Computed values

α-quartz SiO2, Si-site Al paired with Si-site Mg by PBE0 (remark: the host may rearrange around Al_Si–Mg_Si(0)) -> (0/−1) defect level above the top of the valence band 2.76 eV
K2LiAlP2 in Ibam, P vacancy by HSE06 -> (+2/+1) defect level above the top of the valence band 0.33 eV, (+2/+1) defect level below the bottom of the conduction band 2.32 eV, (+1/0) defect level above the top of the valence band 1.82 eV, (+1/0) defect level below the bottom of the conduction band 0.82 eV, (0/−1) defect level above the top of the valence band 2.58 eV, (0/−1) defect level below the bottom of the conduction band 0.07 eV
cubic SrLa2O4 in Fd-3m, La-site Mg by r2SCAN with HSE06 band edges (remark: further charges may be stable) -> (0/−1) defect level above the top of the valence band 1.15 eV, (0/−1) defect level below the bottom of the conduction band 4.00 eV
cubic Cd3BeSe4 in P-43m, Cd-site In by r2SCAN+rVV10 with HSE06 band edges -> (+1/0) defect level above the top of the valence band 2.10 eV, (+1/0) defect level below the bottom of the conduction band 0.02 eV
orthorhombic NaW2O5(AsO4) in P212121, O-site N, site 4a at 0.1 0.75 0.2 by r2SCAN with HSE06 band edges (remark: further charges may be stable) -> (+3/−1) defect level above the top of the valence band 1.74 eV, (+3/−1) defect level below the bottom of the conduction band 1.48 eV
beta-Si3N4, Si-site Ag by DD-RSH-CAM -> (−2/−3) defect level above the top of the valence band 3.84 eV, (−2/−3) defect level below the bottom of the conduction band 3.08 eV
monoclinic ZrO2 in P21/c, La on Zr's site next to Y on Zr's site by HSE06 (remark: the host may rearrange around La_Zr–Y_Zr(+1)) -> (+1/0) defect level above the top of the valence band 0.46 eV, (+1/0) defect level below the bottom of the conduction band 4.75 eV
monoclinic HfO2 in P21/c, O vacancy by HSE06 -> (+2/+1) defect level above the top of the valence band 3.63 eV, (+2/+1) defect level below the bottom of the conduction band 2.05 eV, (+1/0) defect level above the top of the valence band 4.02 eV, (+1/0) defect level below the bottom of the conduction band 1.67 eV, (0/−1) defect level above the top of the valence band 5.32 eV, (0/−1) defect level below the bottom of the conduction band 0.37 eV
bixbyite In2O3, In-site vanadium, site 24d at 0.28 0 0.25 by r2SCAN with HSE06 band edges (remark: further charges may be stable) -> (+2/+1) defect level above the top of the valence band 1.66 eV, (+2/+1) defect level below the bottom of the conduction band 0.93 eV
orthorhombic CuScSb2S5 in Cmc21, H interstitial defect by r2SCAN+rVV10 with HSE06 band edges -> (+1/−1) defect level above the top of the valence band 1.01 eV, (+1/−1) defect level below the bottom of the conduction band 0.56 eV
tetragonal NbO2 in I41/a, O-site F, site 16f at 0.1 0.4 0.01 by HSE06 (remark: further charges may be stable) -> (+1/0) defect level above the top of the valence band 1.27 eV, (+1/0) defect level below the bottom of the conduction band 0.01 eV
orthorhombic Cu2CdSiTe2Se2 in Fmm2, Cd-site In by HSE06 -> (+1/0) defect level above the top of the valence band 1.04 eV, (+1/0) defect level below the bottom of the conduction band 0.14 eV, (0/−1) defect level above the top of the valence band 1.08 eV, (0/−1) defect level below the bottom of the conduction band 0.10 eV